First-principles data

Within r2SCAN, TbIr₂Si₂ in P4/nmm is found to have a formation energy from the elements of -1.16 eV/atom.
Within r2SCAN+rVV10, ThSbNSe2 in P4/nmm is found to have a formation energy from the elements of -1.27 eV/atom.
Within r2SCAN, Cu₂AuAl in I4/mmm is found to have a formation energy from the elements of -0.24 eV/atom.
Cs₂CuPdCl₆ in I4/mmm was studied in r2SCAN+rVV10, where its formation energy from the elements equals -1.45 eV/atom.
HfTiRuIr in F-43m was studied in r2SCAN, where its formation energy from the elements equals -0.85 eV/atom.
Within r2SCAN, La₂SnO₅ in Pbam is found to have a formation energy from the elements of -3.00 eV/atom.
Within r2SCAN+U, Ti₅TaO₁₂ in C2/m is found to have a formation energy from the elements of -3.27 eV/atom.
Ba₃Ag₄Ga₂ in C2/m was studied in r2SCAN, where its formation energy from the elements equals -0.32 eV/atom.
Within r2SCAN, MnPt₅Cu₄ in Pmma is found to have a formation energy from the elements of -0.26 eV/atom.
Y2Sc4Se9 in P-3c1 was studied in r2SCAN+rVV10, where its formation energy from the elements equals -2.00 eV/atom.
NaBi₂US₆ in R3 was studied in r2SCAN+rVV10, where its formation energy from the elements equals -0.97 eV/atom.
Within r2SCAN+U, CoP4O11 in P21/c is found to have a formation energy from the elements of -2.23 eV/atom.
C2H4Cl2 in Pnma was studied in r2SCAN+rVV10, where its formation energy from the elements equals -0.31 eV/atom.
La2AgIn3 in Pmm2 was studied in r2SCAN, where its formation energy from the elements equals -0.60 eV/atom.
LaYScTe₃ in P2₁/m was studied in r2SCAN+rVV10, where its formation energy from the elements equals -1.50 eV/atom.
Within r2SCAN+rVV10, Rb₃K₃MgCl₈ in R-3m is found to have a formation energy from the elements of -2.26 eV/atom.